First-principles data

## Ba2MgPt2Sn3 intermetallic [Cm, monoclinic]
r²SCAN results
400–700 nm absorption cross section per volume of a sphere in water in the small-particle limit: 20 μm²/μm³
700–1350 nm absorption cross section per volume of a sphere in water in the small-particle limit: 7.6 μm²/μm³

## Zn2GaAl8 intermetallic [C2/m, monoclinic]
r²SCAN results
400–700 nm absorption cross section per volume of a sphere in water in the small-particle limit: 3.0 μm²/μm³
700–1350 nm absorption cross section per volume of a sphere in water in the small-particle limit: 1.0 μm²/μm³

## SrMg3Ag2 intermetallic [C2/m, monoclinic]
r²SCAN results
400–700 nm absorption cross section per volume of a sphere in water in the small-particle limit: 25 μm²/μm³
700–1350 nm absorption cross section per volume of a sphere in water in the small-particle limit: 2.2 μm²/μm³

## LaPtCu4 intermetallic [F-43m, cubic]
r²SCAN results
400–700 nm absorption cross section per volume of a sphere in water in the small-particle limit: 16 μm²/μm³
700–1350 nm absorption cross section per volume of a sphere in water in the small-particle limit: 6.7 μm²/μm³

## CaMgPd2Al2 intermetallic [P-3m1, trigonal]
r²SCAN results
400–700 nm absorption cross section per volume of a sphere in water in the small-particle limit: 31 μm²/μm³
700–1350 nm absorption cross section per volume of a sphere in water in the small-particle limit: 3.2 μm²/μm³

## Nb6CoGa2 intermetallic [P-62m, hexagonal]
r²SCAN results
400–700 nm absorption cross section per volume of a sphere in water in the small-particle limit: 12 μm²/μm³
700–1350 nm absorption cross section per volume of a sphere in water in the small-particle limit: 3.8 μm²/μm³

## CaPtIn intermetallic [P-62m, hexagonal]
r²SCAN results
400–700 nm absorption cross section per volume of a sphere in water in the small-particle limit: 24 μm²/μm³
700–1350 nm absorption cross section per volume of a sphere in water in the small-particle limit: 5.8 μm²/μm³

## La2MgCu intermetallic [P4/mmm, tetragonal]
r²SCAN results
400–700 nm absorption cross section per volume of a sphere in water in the small-particle limit: 22 μm²/μm³
700–1350 nm absorption cross section per volume of a sphere in water in the small-particle limit: 5.7 μm²/μm³

## hafnium tantalum carbide (HfTa3C2) [P-3m1, trigonal]
r²SCAN results
400–700 nm absorption cross section per volume of a sphere in water in the small-particle limit: 13 μm²/μm³
700–1350 nm absorption cross section per volume of a sphere in water in the small-particle limit: 5.5 μm²/μm³

## In6SnBi2 intermetallic [C2/m, monoclinic]
r²SCAN+rVV10 results
400–700 nm absorption cross section per volume of a sphere in water in the small-particle limit: 7.3 μm²/μm³
700–1350 nm absorption cross section per volume of a sphere in water in the small-particle limit: 1.9 μm²/μm³

## La2Ni3ZnGa4 [P-4m2]
r²SCAN results
400–700 nm absorption cross section per volume of a sphere in water in the small-particle limit: 21 μm²/μm³
700–1350 nm absorption cross section per volume of a sphere in water in the small-particle limit: 5.5 μm²/μm³

## YSc2MgCu4 intermetallic [R-3m, rhombohedral]
r²SCAN results
400–700 nm absorption cross section per volume of a sphere in water in the small-particle limit: 27 μm²/μm³
700–1350 nm absorption cross section per volume of a sphere in water in the small-particle limit: 6.0 μm²/μm³

## HfPd2Au6 intermetallic [C2/m, monoclinic]
r²SCAN results
400–700 nm absorption cross section per volume of a sphere in water in the small-particle limit: 15 μm²/μm³
700–1350 nm absorption cross section per volume of a sphere in water in the small-particle limit: 5.3 μm²/μm³

## ScPd4In intermetallic [C2/m, monoclinic]
r²SCAN results
400–700 nm absorption cross section per volume of a sphere in water in the small-particle limit: 17 μm²/μm³
700–1350 nm absorption cross section per volume of a sphere in water in the small-particle limit: 5.1 μm²/μm³

## Zr3Ir2PtAl3 intermetallic [P-62m, hexagonal]
r²SCAN results
400–700 nm absorption cross section per volume of a sphere in water in the small-particle limit: 12 μm²/μm³
700–1350 nm absorption cross section per volume of a sphere in water in the small-particle limit: 4.5 μm²/μm³

## thorium aluminum selenide (Th2Al2Se) [R-3m, rhombohedral]
r²SCAN+rVV10 results
400–700 nm absorption cross section per volume of a sphere in water in the small-particle limit: 20 μm²/μm³
700–1350 nm absorption cross section per volume of a sphere in water in the small-particle limit: 6.0 μm²/μm³

## YAsSe [P4/nmm, tetragonal]
r²SCAN results
400–700 nm absorption cross section per volume of a sphere in water in the small-particle limit: 23 μm²/μm³
700–1350 nm absorption cross section per volume of a sphere in water in the small-particle limit: 3.8 μm²/μm³

## Sr2Zn3Ga5 intermetallic [Ibam, orthorhombic]
r²SCAN results
400–700 nm absorption cross section per volume of a sphere in water in the small-particle limit: 14 μm²/μm³
700–1350 nm absorption cross section per volume of a sphere in water in the small-particle limit: 6.8 μm²/μm³

## LaIn5 intermetallic [Immm, orthorhombic]
r²SCAN results
400–700 nm absorption cross section per volume of a sphere in water in the small-particle limit: 11 μm²/μm³
700–1350 nm absorption cross section per volume of a sphere in water in the small-particle limit: 2.5 μm²/μm³

## La2RhSn8 intermetallic [P4/mmm, tetragonal]
r²SCAN results
400–700 nm absorption cross section per volume of a sphere in water in the small-particle limit: 12 μm²/μm³
700–1350 nm absorption cross section per volume of a sphere in water in the small-particle limit: 2.8 μm²/μm³

## Ca3PdAg2 intermetallic [P4/mmm, tetragonal]
r²SCAN results
400–700 nm absorption cross section per volume of a sphere in water in the small-particle limit: 47 μm²/μm³
700–1350 nm absorption cross section per volume of a sphere in water in the small-particle limit: 4.6 μm²/μm³

## SrCa2Mg intermetallic [P4mm, tetragonal]
r²SCAN results
400–700 nm absorption cross section per volume of a sphere in water in the small-particle limit: 58 μm²/μm³
700–1350 nm absorption cross section per volume of a sphere in water in the small-particle limit: 6.0 μm²/μm³

## Sc3Cu2Al7 intermetallic [R-3m, rhombohedral]
r²SCAN results
400–700 nm absorption cross section per volume of a sphere in water in the small-particle limit: 12 μm²/μm³
700–1350 nm absorption cross section per volume of a sphere in water in the small-particle limit: 3.9 μm²/μm³

## lutetium ruthenium boride (LuRuB4) [Pbam, orthorhombic]
r²SCAN results
400–700 nm absorption cross section per volume of a sphere in water in the small-particle limit: 11 μm²/μm³
700–1350 nm absorption cross section per volume of a sphere in water in the small-particle limit: 5.8 μm²/μm³